Simulation summary

Formula & Symmetry & System & Method & Remark & Result \\
\hline
aqueous conversion of [Hg(C3H4N2)(OH)(H2O)]⁺ (T-shaped, singlet, ligand bound by 1 ring N, protonated at ring N) to [Hg(C3H4N2)(OH)]⁺ (linear, singlet, ligand bound by 1 ring N, protonated at ring N) & - & balanced by liquid water; ligand, in any protonation state: imidazole & LC-ωPBE-D3(BJ)/SMD//B3LYP-D4 with no outer waters & not checked against measurements & standard Gibbs free energy change at 25 °C -6.3 kJ mol⁻¹ \\
zinc-blende BP & F-43m & interstitial Ni, neutral, 1e20 defects/cm³, 300 K, relaxation-time approximation & r2SCAN + T-matrix and Boltzmann transport & this method missed its lab check & 50% accumulation frequency of the lattice thermal conductivity 6.4 THz; mean free path below which phonons carry 50% of the heat 160 nm \\
non-crystalline InGaZnO$_4$ & - & Ga atom (bonded to 4 O; 3.00 Å from the defect) at interstitial H (charge +1; as a hydroxyl; nearest metals Ga at 2.4 Å, Zn at 2.5 Å, Zn at 2.7 Å, Zn at 2.8 Å and Ga at 3.0 Å) & LAK on r2SCAN geometries & such values missed their lab check; a learned potential made the glass & gallium-71 quadrupolar coupling C_Q 22.3 MHz \\
pristine Ru(0001) & - & reaction Hf(NMe2)4 → C8H23HfN4* + H* (by C-H scission; Hf(NMe2)4 = tetrakis(dimethylamido)hafnium) at a full inhibitor layer of pyridine (bound by pyridine → pyridine*; 2.5 per nm²), 1.57 nm² periodic slab, gas held at 10 Pa & transition-state theory on optB88-vdW//r2SCAN+rVV10 & not checked against measurements; an unconfirmed saddle; the inhibitors move aside, over an unknown barrier; with estimated vibrations & Arrhenius activation energy E$_a$ with the adsorbed state as initial state, T = 250 °C 0.78 eV; log k (base 10, k in s⁻¹) for the surface reaction from the adsorbed state at 250 °C 1.1; lg(k$_{rev}$/s⁻¹), T = 250 °C 10.8; log10 of the fraction of impinging molecules that react at 250 °C -8.9 \\
amorphous indium-gallium oxide (1:1 In:Ga) & - & O atom (bonded to 2 In and 2 Ga; 3.72 Å from the defect) at interstitial H (charge -1; as a hydroxyl; nearest metals Ga at 2.3 Å, In at 2.5 Å, In at 2.7 Å, In at 2.7 Å and In at 2.9 Å) & HSE06 on r2SCAN geometries & such values missed their lab check; a learned potential made the glass; metals trap two of the electrons, and in HSE06 such forms are almost never as stable as charge +1 & NQCC C_Q for ¹⁷O 2.38 MHz \\
atomic iridium on the Ir(111) surface precovered with oxygen at 3.9 atoms/nm² & - & supercell area of 1.03 nm² & rev-vdW-DF2 & this method missed its lab check on clean surfaces & formation energy referenced to solid Ir 1.30 eV; ΔE$_{ads}$ relative to the clean surface (positive = weaker adsorption) -0.53 eV \\
Zr$_2$Ga & I4/mcm, tetragonal & r2SCAN-relaxed structure & LAK & - & (ρ₀λ)_a, constant mean free path 15.1 ×10⁻¹⁶ Ω m²; ρλ along the c axis at constant λ 9.29 ×10⁻¹⁶ Ω m²; ρ×λ figure of merit (constant mean free path, from the isotropic average of the conductivity tensor) 12.5 ×10⁻¹⁶ Ω m² \\
single adsorbed Cu atom on Cu(100) surface-alloyed with Ni to 25% of the top layer & - & - & transition-state theory on PBEsol with r2SCAN+rVV10's prefactor & not checked against measurements; the added element's arrangement is assumed & jump rate per path along the easiest diffusion direction at 25 °C 1.2 s⁻¹; jump rate per path along the easiest diffusion direction at 100 °C 400 s⁻¹; jump rate per path along the easiest diffusion direction at 250 °C 290000 s⁻¹; jump rate per path along the easiest diffusion direction at 400 °C 1.1e+07 s⁻¹ \\
reaction (Cp)* → CHCHCHCHCH* on Si-terminated NiSi2(111) & - & - & harmonic transition-state theory on r2SCAN+rVV10//rev-vdW-DF2 & the same calculation in rev-vdW-DF2 missed its lab check on barriers & lg(k$_{fwd}$/s⁻¹) at 200 °C -4.4; lg(k$_{fwd}$/s⁻¹) at 300 °C -1.5; lg(k$_{fwd}$/s⁻¹) at 400 °C 0.5; log10(k$_{rev}$/s⁻¹) at 300 °C 1.6 \\
β-Ga$_2$O$_3$ & C2/m, monoclinic & point defect N$_{\mathrm{O}}$, charge +2, spin 1/2, on the O site with 3 Ga at a mean 1.91 Å, about C1 symmetry, nucleus: Ga with 3 O at 1.81 to 1.84 Å and 1 N at 1.95 Å, 1.95 Å from the atom with the most spin & r2SCAN on HSE06 geometries & - & nuclear quadrupole coupling constant (NQCC) of gallium-69 18.8 MHz; net spin within the atom's Voronoi cell -0.002 electrons \\
reaction Co(iPr-amd)* → Co(CH3CH(CH2)NC(CH3)NCH(CH3)CH3)* + H* on Al/Co-terminated CoAl(110) & - & iPr-amd: N,N'-diisopropylacetamidinate & rev-vdW-DF2 & - & d(C–H) at the transition state for the bond being cleaved 1.57 Å; TS imaginary mode frequency with a frozen slab (absolute value) 952 1/cm; net adsorbate charge at the transition state from Bader analysis -0.53 e; ZPE correction to the forward barrier -0.17 eV \\
Ti$_3$O & P312, trigonal & r2SCAN-relaxed structure & LAK + Boltzmann transport with a constant relaxation time & the same calculation in r2SCAN missed its lab check on Hall coefficients for a constant mean free path; a component's sign depends on the scattering that is assumed & ordinary Hall coefficient for B ∥ a and ω$_{cτ}$ ≪ 1 at 295 K (R$_H$ < 0 for electrons) -0.057 ×10⁻¹⁰ m³/C; ordinary Hall coefficient R$_0$ in the low-field limit (T = 295 K, H ∥ c, negative for electrons) 2.12 ×10⁻¹⁰ m³/C; orientation-averaged normal Hall coefficient at 295 K (low field, negative for n-type conduction) 0.668 ×10⁻¹⁰ m³/C \\
dissociation of adsorbed C2 into 2 C adatoms on Rh(111) & - & - & RPBE//rev-vdW-DF2 & - & reaction barrier measured from the adsorbed reactant 1.04 eV \\
oxygen vacancy in a stack of (001)-oriented monoclinic HfO$_2$ between two TaN(001) electrodes & - & 3-fold Hf-coordinated site in m-HfO$_2$, 6.2 Å from the electrode's outermost plane at interface 2, 7.5×10¹³ cm⁻² & LAK & one site in one model & defect charge state with E$_F$ aligned to the electrode Fermi level 0.00 e \\
CHCCC* fragmentation step giving CHC* + C2* on an Mo(321) slab & - & - & optB88-vdW//rev-vdW-DF2 & the same calculation in rev-vdW-DF2 missed its lab check & reaction barrier measured from the adsorbed reactant 0.37 eV \\
near-interface trivalent germanium (two Ge back bonds, one O back bond), HfO$_2$ on Ge(001) & - & 0.4 Å into the Ge from interface 2, the lower (001) face of Ge against HfO2, total charge 0, reaction: Ge• + H2 → Ge-H + H & r2SCAN+rVV10 & one path at one site in one model; the released atom ends up bonded, not free; not checked against measurements & total-energy change from separated reactants to separated products 1.59 eV \\